{"formula": "ZrPdAs", "sg": "P6₃/mmc, hexagonal", "case": "Y atom occupying a Zr lattice site (Y_Zr) (site 1 of 2), 1 of 16 replaced", "xc": "r²SCAN", "ΔE_sub [eV]": -1.24}
{"formula": "Fe₂Ge₃", "sg": "P-4c2, tetragonal", "xc": "HSE06", "theoretical maximum gap around the Fermi energy [eV]": 0.627, "theoretical energy separation between the highest filled and lowest empty states [eV]": 0.627}
{"formula": "CoSe", "sg": "R3m", "xc": "r²SCAN", "electronic DOS in a window of about ±0.4 eV centered on the Fermi energy [states/eV per atom]": 0.672}
{"formula": "Rh", "sg": "Fm-3m", "case": "Pb substituting for Rh, 1 in 27", "xc": "AM05", "remark": "doubtful: it includes the strain energy of another functional's geometry", "ΔE_sub [eV]": 1.00}
{"formula": "Sr₂Ni₃", "sg": "P-3m1, trigonal", "case": "(11-20)-oriented surface, 8.1 Å thick", "xc": "AM05", "theoretical energy gap [eV]": 0.00}
{"formula": "MgAg5Ga6", "sg": "C2/m", "case": "neutral Mg-on-Ag antisite (next to 6 Ag and 6 Ga), 36-atom cell, from the pure elements", "xc": "PBEsol", "formation enthalpy [eV]": -0.32}
{"formula": "SnPtSe₄", "sg": "C2/m, monoclinic", "case": "S atom occupying a Se lattice site (S_Se) (next to 2 Pt and 1 Sn), 1 of 24 replaced", "xc": "r2SCAN+D3(BJ)-ATM", "remark": "doubtful: the reference from which the result counts may be unsound", "ΔE_sub [eV]": -0.08}
{"formula": "Tl2Cu2SnSe4", "sg": "Fmm2", "case": "(110) surface, 4.0 Å film", "xc": "SOGGA", "remark": "doubtful: it includes the strain energy of another functional's geometry", "surface energy σ [J/m2]": 0.28}
{"formula": "Fe₂Co₃", "sg": "R-3m, rhombohedral", "case": "(0001)-oriented surface, 4.0 Å thick", "xc": "HSE06", "work function φ [eV]": 3.96}
{"formula": "Sc3Au2AlZn3", "sg": "Cm", "xc": "HISS+SOC", "electronic DOS in a window of about ±0.4 eV centered on the Fermi energy [states/eV per atom]": 0.334}
{"formula": "TiCoAl₂", "case": "(11-20)-oriented slab, around 8 Å in thickness, indices relative to the ordered structure's axes", "xc": "PBEsol", "net magnetization [μB/atom]": 0.30}
{"formula": "CoNi2Ga3", "sg": "P4/mmm", "case": "Pt substituting for Co, 1 in 4", "xc": "PBEsol", "electronic DOS in a window of about ±0.4 eV centered on the Fermi energy [states/eV per atom]": 0.515, "spin polarization around the Fermi energy [%]": 1.48, "total spin magnetic moment of the cell [μB]": 1.285, "largest atomic spin magnetic moment [μB]": 0.492}
{"formula": "InAlB₄N₆", "sg": "P3m1, trigonal", "case": "Hg atom occupying an In lattice site (Hg_In), 1 of 4 replaced", "xc": "r²SCAN", "a [Å]": 2.780, "unit cell dimension c [Å]": 14.34, "average distance from the impurity site to the 4 nearest atoms [Å]": 2.146, "volume change per atom [%]": -0.626}
{"formula": "YScInN₃", "sg": "C2, monoclinic", "case": "Cd atom occupying an In lattice site (Cd_In) (site 1 of 2), 1 of 6 replaced", "xc": "OFR2", "theoretical maximum gap around the Fermi energy [eV]": 1.725, "theoretical energy separation between the highest filled and lowest empty states [eV]": 0.000}
{"formula": "BaAl₂Ge₂", "sg": "I4/mmm, tetragonal", "xc": "PBEsol", "electronic DOS in a window of about ±0.2 eV centered on the Fermi energy [states/eV per atom]": 0.231}
{"formula": "ScSH", "sg": "P-6m2, hexagonal", "case": "(11-20)-oriented surface, 5.2 Å thick", "xc": "LDA", "remark": "doubtful: it includes the strain energy of another functional's geometry", "surface energy σ [J/m2]": 1.62}
{"formula": "FeGe2", "sg": "I4/mcm", "case": "Sc substituting for Ge, 1 in 16", "xc": "r2SCAN+rVV10", "electronic DOS in a window of about ±0.4 eV centered on the Fermi energy [states/eV per atom]": 0.422, "spin polarization around the Fermi energy [%]": -10.09, "total spin magnetic moment of the cell [μB]": 12.89, "largest atomic spin magnetic moment [μB]": 2.093}
{"formula": "MgTi₅Ni₆", "sg": "C2/m, monoclinic", "case": "Ag atom occupying a Ti lattice site (Ag_Ti) (site 2 of 3), 1 of 10 replaced", "xc": "r2SCAN+rVV10", "ΔE_sub [eV]": 0.44}
{"formula": "MgNiSn₂", "sg": "Cmmm, orthorhombic", "case": "(1 0 0)-oriented surface, 6.9 Å thick", "xc": "PBEsol", "theoretical energy gap [eV]": 0.00}
{"formula": "Ti10Ga6C", "sg": "P-31m", "case": "Ta substituting for Ti (site 1 of 3), 10% Ta", "xc": "r²SCAN", "electronic DOS in a window of about ±0.4 eV centered on the Fermi energy [states/eV per atom]": 0.777}
{"formula": "Ca₅Ag", "sg": "C2/m, monoclinic", "case": "(1 0 0)-oriented surface, 12.1 Å thick", "xc": "vdW-DF2", "work function φ [eV]": 1.76}
{"formula": "wurtzite magnesium sulfide", "xc": "HSE06", "theoretical energy gap [eV]": 4.54}
{"formula": "Cd4Al3GaBi4Te4", "sg": "R3m", "xc": "HSE06", "theoretical energy gap [eV]": 0.20}
{"formula": "HfPt₂Si₂", "sg": "I4/mmm, tetragonal", "case": "neutral Hf vacancy defect (Vac_Hf), supercell of 25 atoms", "xc": "r²SCAN", "average outward displacement of the defect's nearest neighbors [Å]": 0.016, "maximum displacement of a host atom from its unrelaxed position [Å]": 0.158}
{"formula": "Pb₄SnSTe₄", "sg": "Cm, monoclinic", "case": "Bi atom occupying a Te lattice site (Bi_Te) (site 4 of 4), 1 of 12 replaced", "xc": "HSE06", "remark": "doubtful: it includes the strain energy of another functional's geometry", "ΔE_sub [eV]": 1.49}
{"formula": "ZrV₇C₄S₄", "sg": "C2/m, monoclinic", "case": "pair in the close arrangement", "xc": "LDA", "remark": "doubtful: it includes the strain energy of another functional's geometry", "pair interaction energy E_int (negative values indicate attraction) [eV]": -0.111}
{"formula": "Be6CdHgS8", "sg": "F-43m", "xc": "PBEsol", "ΔH_f [eV atom⁻¹]": -0.85}
{"formula": "Sc₄PtNi₂Au", "sg": "R-3m, rhombohedral", "case": "(11-20)-oriented surface, 6.8 Å thick", "xc": "HSE06", "work function φ [eV]": 3.53}
{"formula": "SrMgAl₄", "sg": "P6/mmm, hexagonal", "xc": "PBEsol", "ΔH_f [eV atom⁻¹]": -0.14}
{"formula": "Ba₃Pt₃Ga", "sg": "P-1, triclinic", "xc": "r²SCAN", "a [Å]": 4.482, "cell length b [Å]": 6.373, "unit cell dimension c [Å]": 15.05}
{"formula": "MgCr2O4", "sg": "Cmcm", "case": "neutral O vacancy (next to 4 Cr), 42-atom cell", "xc": "PBEsol", "remark": "not the ground state", "theoretical energy separation between the highest filled and lowest empty states [eV]": 0.160}
{"formula": "Mg4SiGe", "sg": "P4/mmm", "xc": "WC", "atomic volume [Å^3/atom]": 21.3}